DFT results

polar orthorhombic (Pca21) ZrO2, (101) film at -1% biaxial strain; LDA (remark: not checked against measurements); a lattice parameter 5.213 Å; lattice parameter b 4.966 Å; cell parameter c 5.026 Å
4H-SiC (P6_3mc), F_C–C_Si complex, 4H polytype, charge +3, on the Si site with 4 C at 1.88 to 1.89 Å and the C site with 4 Si at 1.88 to 1.90 Å, atom: Si with 3 C at 1.82 to 1.83 Å and 1 F at 1.95 Å, 2.0 Å from the defect; r2SCAN ΔSCF (remark: such values missed their lab check; the frozen core may make Si's shifts 10 to 20% too large); Si 2p BE shift referenced to the same crystallographic site in the pristine host 2.19 eV; Si 2p core-level binding energy shift relative to the average over Si sites in the perfect crystal 2.17 eV; initial-state term of ΔE_B(Si 2p) (defective minus perfect crystal, same site) 2.12 eV; screening contribution to the Si 2p binding-energy shift with respect to the corresponding site in the pristine crystal 0.07 eV
intermediate in the aqueous oxidation of the Ge-H bond of Ge(SiH3)2F-H (a cluster model of SiGe) by H2O2, 3 further explicit waters, etchant at 1 mol/L, multistep oxidation; at this point: adduct; ωB97M-V/SMD//B3LYP-D4; Wiberg bond order (WBO) of the germanium–hydrogen bond to the leaving group 0.92; IAO net charge q(Ge) of the central atom 0.50 e; IAO charge on the leaving H -0.09 e; new-bond Ge–O Wiberg index 0.46
3C-SiC (F-43m) with In on 3.12% of the C sites (1.5×10²¹ cm⁻³), periodic array of neutral dopants, at the undoped r2SCAN lattice, no spin-orbit coupling; TASK on r2SCAN geometries (remark: not checked against measurements); theoretical mean energy of the lowest majority-spin impurity band in the gap (above the valence band edge) 1.40 eV; theoretical bottom of the lowest majority-spin impurity band in the gap (above the valence band edge) 1.25 eV; theoretical top of the lowest majority-spin impurity band in the gap (above the valence band edge) 1.92 eV; filling of the lowest majority-spin dopant-induced band inside the gap 100 %; share on In of the lowest majority-spin impurity band in the gap 32 %; share on In's neighbors of the lowest majority-spin impurity band in the gap 26 %
anatase (TiO2)_8 containing 1 substitutional Si at Ti positions, sp. gr. P-42m, zero applied stress; r2SCAN+rVV10 (remark: not checked against measurements); effective coordination number of Si 6; max. Si displacement from ideal site 0.00 Å; max. O displacement from ideal site 0.19 Å
Mo3Si (Pm-3n), free-standing 0.46 nm thick (111) film, 7 atomic layers thick, Si-terminated top and bottom, current in the [10-1] direction at 300 K; PBEsol on rescaled r2SCAN geometries (remark: not checked against measurements); width-normalized ballistic conductance 1.77 G₀/nm; specific ballistic conductance G_b/A 0.301 ×10¹⁵ S/m²; ballistic conductance per unit area relative to bulk 0.391; electrical conductivity normalized to the bulk value for the same constant relaxation time 0.0978
aqueous [PbF2(OH)]⁻, trigonal pyramidal, singlet; B3LYP-D4/C-PCM with no outer waters; max. harmonic vib. freq. 3781 cm^-1
non-crystalline In–Ga–Zn oxide with [In]:[Ga]:[Zn] = 2:1:1, O atom (bonded to 2 In, 1 Ga and 1 Zn; 3.19 Å from the defect) at an O vacancy holding one H (charge +1; as H on metal; the missing O was bonded to 1 In, 1 Ga and 2 Zn; nearest metals In at 1.9 Å, Zn at 2.0 Å, Zn at 2.1 Å, Ga at 2.2 Å and Ga at 3.6 Å); LAK on r2SCAN geometries (remark: such values missed their lab check; a learned potential made the glass; the sign means little, as η is near 1); NQCC C_Q for ¹⁷O 0.98 MHz
electron-induced loss of a singly charged chlorine cation from gas-phase AsCl2Br leaving neutral AsClBr and 2 free electrons; CCSD(T)//ωB97X-D3(BJ) (remark: not checked against measurements); thermodynamic energy threshold E_thr at 0 K 15.99 eV
CaCu (P21/m), r2SCAN structure, axes b < a < c; HSE06; ρλ product (constant mean free path, from the direction-averaged conductivity) 18.0 ×10⁻¹⁶ Ω m²
indium gallium oxide (amorphous, 2 In per 1 Ga), O atom (bonded to 2 In and 1 Ga; to 3 In and 1 Ga without the defect; 1.78 Å from the defect) at interstitial H (charge +1; as a hydroxyl; nearest metals Ga at 2.5 Å, Ga at 2.6 Å, Ga at 2.6 Å, In at 2.8 Å and In at 2.9 Å); HSE06 on r2SCAN geometries (remark: such values missed their lab check; a learned potential made the glass); NQCC C_Q for ¹⁷O -2.62 MHz
Si(CH3)(OH)2–OSi(OH)3 + HF·H3O⁺ (aqueous Si–O cleavage, low-k OSG cluster model), microsolvated by 3 additional H2O, c(preassociated etchant) = 1 mol/L, competing associative path, not the lowest path found; r2SCAN-D4/SMD//B3LYP-D4 (remark: this method missed its lab check); Δ‡G at 25 °C (greatest increase from the reactants or any preceding local minimum) 60.0 kJ/mol
methylated amorphous SiO2 (a model of SiOCH), with 2.8 Si-CH3 and 1.4 OH per nm², reaction O-H* + Ir(acac)3 → O-Ir(acac)2* + Hacac (Ir(acac)3 = tris(acetylacetonato)iridium) at a full inhibitor layer of (dimethylamino)trimethylsilane (bound by SiMe3(NMe2) + H* → SiC3H9* + C2H7N; 0.7 per nm²), 1.45 nm² cell, gas at 10 Pa; transition-state theory on r2SCAN+rVV10 (remark: not checked against measurements; crowded by its periodic images; one patch of a glass that a learned potential made; the slab may have a lower form; with estimated vibrations); k_B T² d ln k/dT for the reaction from the adsorbed state at 250 °C 2.49 eV; log10(ν / s⁻¹) of the reaction out of the adsorbed state at 250 °C 10.5; log10 of the forward rate constant from the adsorbed state (s⁻¹) at 250 °C -13.4; log10 of the site-normalized forward reaction rate in s⁻¹ at 250 °C, treating the reaction as irreversible -19.9
one Ni atom on free-standing pristine monolayer 1H-WSe2, at 4% biaxial tension; HSE06+rVV10 on r2SCAN+rVV10 geometries (remark: the same calculation in r2SCAN+rVV10 missed its lab check); depth of the deepest binding site below the free-atom energy (positive if bound) 2.57 eV; transition-state energy for penetration relative to the free atom -1.66 eV
CH3CH(C)NCHCNCCH adsorbed on the Ni(111) surface; r2SCAN+rVV10//rev-vdW-DF2 (remark: the same calculation in rev-vdW-DF2 missed its lab check); formation energy referenced to gas-phase CH4, NH3 and H2 10.66 eV
AlSb (F-43m), interstitial W; r2SCAN+rVV10 with HSE06 band edges (remark: a lower state may be missing; such peaks were too low in GaN); photoluminescence peak energy for radiative recombination of a conduction-band electron with the defect in charge state +1 0.98 eV